{"compound": "monoclinic ScNbO₄", "space_group": "C2/m", "method": "r2SCAN", "density [g/cm³]": 4.08, "energy above competing phases [meV/atom]": 21, "cohesive energy [eV/atom]": 6.98}
{"compound": "rhombohedral CaNi₃(CO₃)₄", "space_group": "R32", "method": "r2SCAN+U", "volume [Å³ per atom]": 10}
{"compound": "SrNiSn2", "space_group": "Cmcm", "method": "r2SCAN", "magnetic moment [μB per atom]": 0.0}
{"compound": "CsCd2Cl5", "space_group": "P21/m", "system": "no spin", "method": "r2SCAN+rVV10", "calculated band gap [eV]": 3.5}
{"compound": "Ag2HgSiTe4", "space_group": "I-42m", "method": "r2SCAN+rVV10", "magnetic moment [μB per atom]": 0.0}
{"compound": "La3HgO2", "space_group": "Immm", "method": "r2SCAN", "coherence length without defects in r2SCAN [nm]": 409, "London penetration depth without defects in r2SCAN [nm]": 72, "product of λ and the phonons' mean square energy in r2SCAN [meV²]": 153, "logarithmic mean energy of the phonons that couple in r2SCAN [meV]": 9.9}
{"compound": "cubic SrNd₂O₄", "space_group": "Fd3̄m", "method": "a model fitted to full electron-phonon transport (PBEsol, on bands fitted to HSE06's)", "best power factor with electrons, as a mean over directions, by a model fitted to full matrix elements [μW/(cm K²)]": 2.5}
{"compound": "ZnAl2", "space_group": "P-3m1", "method": "r2SCAN", "phonon-limited resistivity at 300 K along the best direction [μΩ cm]": 3.43}
{"compound": "cubic Sc₃HfN₄", "space_group": "Pm3̄m", "method": "r2SCAN", "formation energy [eV per atom]": -2.2}
{"compound": "hexagonal ZrRu₆P₄", "space_group": "P6̄m2", "method": "r2SCAN", "density [g/cm³]": 9.08, "energy above competing phases [meV/atom]": 13, "cohesive energy [eV/atom]": 5.96, "states at Fermi level [per eV per atom]": 0.36}
{"compound": "monoclinic AgZnInSe₃", "space_group": "Cc", "method": "r2SCAN+rVV10", "volume [Å³ per atom]": 26}
{"compound": "HfIn4C4", "space_group": "P-3m1", "method": "PBEsol", "bulk modulus [GPa]": 125}
{"compound": "monoclinic TmMoO₄F", "space_group": "P2₁/c", "system": "(001) face", "method": "r2SCAN+rVV10", "surface energy [J/m²]": 0.8}
{"compound": "perovskite CdSnO₃", "method": "AMSET without the carriers' screening of phonons (r2SCAN's bands fitted to HSE06's, with spin-orbit coupling)", "mobility of electrons at 900 K by AMSET [cm²/(V s)]": 20, "peak power factor with electrons at 900 K by AMSET [μW/(cm K²)]": 2.3, "Seebeck coefficient with 10¹⁹ electrons per cm³ at 900 K by AMSET [μV/K]": -236, "peak figure of merit with electrons at 900 K for an assumed lattice": 0.17, "mobility of electrons at 900 K by AMSET along the second-best axis [cm²/(V s)]": 20, "rate at which polar phonons scatter electrons in the pure crystal at 900 K [per ps]": 379.6}
{"compound": "ScZrN2", "space_group": "P4/mmm", "method": "r2SCAN", "root-mean-square Fermi velocity [10⁵ m/s]": 9.43, "plasma frequency along a [eV]": 6.55, "plasma frequency along b [eV]": 6.55, "plasma frequency along c [eV]": 6.50}
{"compound": "InAl2N3", "space_group": "Cmc21", "method": "HSE06", "calculated band gap [eV]": 3.5}
{"compound": "monoclinic Cs₂RbErO₃", "space_group": "C2/m", "method": "r2SCAN+rVV10", "density [g/cm³]": 5.41, "energy above competing phases [meV/atom]": 73}
{"compound": "monoclinic La₄ZrN₅", "space_group": "C2/m", "method": "r2SCAN, with independent particles", "film's extinction coefficient k at 248 nm": 1.27, "film's refractive index n at 248 nm": 2.83}
{"compound": "brownmillerite Sr₂In₂O₅", "space_group": "Ima2", "system": "(010) face", "method": "r2SCAN", "remark": "may be polar", "surface energy [J/m²]": 1.6}
{"compound": "rhombohedral Zr₃NbC₄", "space_group": "R3̄m", "method": "r2SCAN, from the Fermi surface", "mean plasma frequency [eV]": 4.09}
{"compound": "cubic Sc₂OsZn", "space_group": "Fm3̄m", "system": "(311) face", "method": "r2SCAN+rVV10", "work function [eV]": 3.6}
{"compound": "tetragonal Al₂MoO₆", "space_group": "P4₂/mnm", "method": "r2SCAN's bands fitted to HSE06's (with spin-orbit coupling)", "band gap of the bands used, in HSE06 with spin-orbit coupling [eV]": 2.34}
{"compound": "1T-TiSe₂", "space_group": "P3̄m1", "method": "r2SCAN+D4", "shear modulus [GPa]": 23, "Young's modulus [GPa]": 57}
{"compound": "In3PTe3", "space_group": "R3m", "method": "r2SCAN+rVV10", "calculated Kane energy of the transition across the least direct gap [eV]": 8.88, "calculated height of the onset of absorption above the band gap [eV]": 0.04}
{"compound": "L12 MnPt3", "space_group": "Pm-3m", "method": "PBEsol", "phonon-limited resistivity at 300 K along the best direction [μΩ cm]": 7.65, "mean spin polarisation of a current that phonons alone scatter [%]": 50, "size of the mean spin polarisation of a current that phonons alone scatter [%]": 50, "largest spin polarisation along any direction of a current that phonons alone scatter [%]": 50}
{"compound": "triclinic PdTeICl", "space_group": "P1̄", "method": "HSE06", "calculated band gap [eV]": 0.7}
{"compound": "monoclinic Ag₂HfTe₃", "space_group": "C2/m", "method": "r2SCAN+rVV10", "magnetic moment [μB per atom]": 0.0}
{"compound": "hexagonal Zr₅GaSb₃", "space_group": "P6₃/mcm", "system": "(112̄2) face", "method": "r2SCAN", "work function [eV]": 3.9}
{"compound": "Cs2LiIr(CN)6", "space_group": "Fm-3m", "method": "r2SCAN", "density [g/cm³]": 3.35, "energy above competing phases [meV/atom]": 14, "cohesive energy [eV/atom]": 5.60}
{"compound": "monoclinic SrCdIn", "space_group": "C2/m", "method": "r2SCAN", "volume [Å³ per atom]": 29}
{"compound": "sulvanite-type Cu₃VTe₄", "method": "AMSET without the carriers' screening of phonons (r2SCAN's bands fitted to HSE06's, with spin-orbit coupling)", "mobility of electrons at 600 K by AMSET [cm²/(V s)]": 33, "peak power factor with electrons at 600 K by AMSET [μW/(cm K²)]": 56.0, "Seebeck coefficient with 10¹⁹ electrons per cm³ at 600 K by AMSET [μV/K]": -530, "peak figure of merit with electrons at 600 K for an assumed lattice": 1.56, "mobility of electrons at 600 K by AMSET along the second-best axis [cm²/(V s)]": 33, "rate at which polar phonons scatter electrons in the pure crystal at 600 K [per ps]": 35.5}
{"compound": "monoclinic Ti₈C₂N₃", "space_group": "C2/m", "system": "(001) face", "method": "r2SCAN", "surface energy [J/m²]": 2.5}